crystal; case; theory; remark; ²H quadrupolar coupling constant (C_Q) [MHz]; ηQ
amorphous InGaZnO_x (In/Ga/Zn molar ratio 5/1/6); "H atom (of a hydroxyl; nearest O at 0.988 and 1.74 Å; its O has In at 2.14 Å (which has 6 O), In at 2.40 Å (5 O)) at an O vacancy holding two H (charge +2; as one H on metal and a hydroxyl; the missing O was bonded to 2 In and 1 Ga; nearest metals Ga at 1.8 Å, In at 2.3 Å, In at 2.4 Å, Zn at 3.4 Å and Zn at 3.7 Å)"; LAK on r2SCAN geometries; "such values missed their lab check, which had only other elements; a learned potential made the glass"; 0.220; 0.07
amorphous gallium-zinc oxide (5:1 Ga:Zn); "H atom (neighbours Zn at 1.62 Å (which has 3 O), Ga at 1.76 Å (4 O); nearest O at 2.25 and 2.48 Å) at interstitial H (charge -1; as H on metal; nearest metals Zn at 1.6 Å, Ga at 1.8 Å, Ga at 2.7 Å, Ga at 2.8 Å and Ga at 2.8 Å)"; LAK on r2SCAN geometries; "such values missed their lab check, which had only other elements; a learned potential made the glass; usually not the lowest form at this charge"; 0.077; 0.20